First-principles data

Formula  Symmetry  System  Method  Remark  Result
NiHfGe  Pnma, No. 62  -  PBEsol+DMFT  -  long-time d-shell moment in the paramagnet (maximum over sites) 0.032 Bohr magnetons; max. d-shell μ$_{inst}$ 1.010 Bohr magnetons; mass enhancement m*/m 1.157
MoSi$_2$C$_3$  P6$_3$mc, No. 186  -  PBEsol+DMFT  -  long-time d-shell moment in the paramagnet (maximum over sites) 0.144 Bohr magnetons; max. d-shell μ$_{inst}$ 1.744 Bohr magnetons; mass enhancement m*/m 1.131
Sn$_3$RhLa  I4mm, No. 107  -  PBEsol+DMFT  -  long-time d-shell moment in the paramagnet (maximum over sites) 0.022 Bohr magnetons; max. d-shell μ$_{inst}$ 1.123 Bohr magnetons; mass enhancement m*/m 1.023
TiZr$_2$HfN$_2$  Pm, No. 6  -  PBEsol+DMFT  -  long-time d-shell moment in the paramagnet (maximum over sites) 0.088 Bohr magnetons; max. d-shell μ$_{inst}$ 1.490 Bohr magnetons; mass enhancement m*/m 1.050
GeTiO4  Cc  -1% biaxial strain in the (100) plane  PBEsol+DMFT  -  long-time d-shell moment in the paramagnet (maximum over sites) 0.022 Bohr magnetons; max. d-shell μ$_{inst}$ 1.202 Bohr magnetons
ilmenite-type TiNiO$_3$  -  ε_[1$\bar{1}$00] = +3%, uniaxial  PBEsol+DMFT  not the ground state  long-time d-shell moment in the paramagnet (maximum over sites) 1.859 Bohr magnetons; max. d-shell μ$_{inst}$ 1.901 Bohr magnetons
Ni$_3$Se$_5$O  R3, No. 146  -  PBEsol+DMFT  -  long-time d-shell moment in the paramagnet (maximum over sites) 0.097 Bohr magnetons; max. d-shell μ$_{inst}$ 1.051 Bohr magnetons; mass enhancement m*/m 1.169
Fe$_2$SrO$_6$  P$\bar{3}$1m, No. 162  fixed SrRu$_2$O$_6$ cell  PBEsol+DMFT  -  long-time d-shell moment in the paramagnet (maximum over sites) 2.980 Bohr magnetons; max. d-shell μ$_{inst}$ 3.238 Bohr magnetons
Ga$_2$RuLi  Fm$\bar{3}$m, No. 225  -  PBEsol+DMFT  -  long-time d-shell moment in the paramagnet (maximum over sites) 0.079 Bohr magnetons; max. d-shell μ$_{inst}$ 1.422 Bohr magnetons; mass enhancement m*/m 1.108
HfInPd$_2$  P4/mmm, No. 123  -  PBEsol+DMFT  -  long-time d-shell moment in the paramagnet (maximum over sites) 0.015 Bohr magnetons; max. d-shell μ$_{inst}$ 0.775 Bohr magnetons; mass enhancement m*/m 1.012
Zn$_2$FeMnY$_4$C$_2$  I4/mmm, No. 139  -  PBEsol+DMFT  -  long-time d-shell moment in the paramagnet (maximum over sites) 1.095 Bohr magnetons; max. d-shell μ$_{inst}$ 2.209 Bohr magnetons; mass enhancement m*/m 1.488
orthorhombic NiGe  Pnma  -  PBEsol+DMFT  -  long-time d-shell moment in the paramagnet (maximum over sites) 0.039 Bohr magnetons; max. d-shell μ$_{inst}$ 0.985 Bohr magnetons; mass enhancement m*/m 1.157